Computed values

Au1 Pd2 Y2(100) surface (P4/mbm), 11.1 Å film / HSE / vacuum work function 3.11 eV
Mo1 N4 Nb2 Zr1(112̄0) surface (P3m1), 6.0 Å film / r²SCAN / vacuum work function 3.76 eV
In4 Ir1 Rh2, (101̄1)-oriented slab, about 8 Å thick (on the ordered crystal's own axes), with Ga for the outermost In / HSE / vacuum work function 4.28 eV
Rh4 Sc5 Zr1(110) surface (P4/mmm), 6.8 Å film / r²SCAN / vacuum work function 3.86 eV
Pd5 Pt4 Zn4, (110)-oriented slab, about 14 Å thick (on the ordered crystal's own axes) / r²SCAN / vacuum work function 4.97 eV
Ni1 V5(010) surface (Cmmm), 6.0 Å film / HSE / vacuum work function 4.82 eV
Ag1 Bi1 Mg1(110) surface (F4̄3m), 7.0 Å film / MVS / vacuum work function 4.11 eV
MgHfZrPd (P4mm), (110) surface, 11.5 Å film / HSE / vacuum work function 3.90 eV
Ge1 Rh1 Zr1(010) surface (Pnma), 8.0 Å film / r²SCAN / vacuum work function 4.31 eV
Hf6 In2 S1(111) surface (Fm3̄m), 5.3 Å film / r²SCAN / vacuum work function 4.22 eV
Ni1 Y2 Zn1, (110)-oriented slab, about 10 Å thick / r²SCAN / vacuum work function 3.26 eV
Al2 Mg1 Zn2(100) surface (I4/mmm), 7.7 Å film / r²SCAN (remark: doubtful) / vacuum work function 4.13 eV
C3 Nb2 Ta1 Ti1(112̄0) surface (R3m), 7.8 Å film / rMS-RPBEl / vacuum work function 3.33 eV
Ru4RhAl5 (P4/m), (110) surface, 9.4 Å film / HSE / vacuum work function 4.14 eV
Zr2TaRh (P4/mmm), (110) surface, 4.6 Å film / r²SCAN / vacuum work function 3.81 eV
Hf1 Si1 Ta1(100) surface (P4/nmm), 7.6 Å film / r²SCAN / vacuum work function 4.19 eV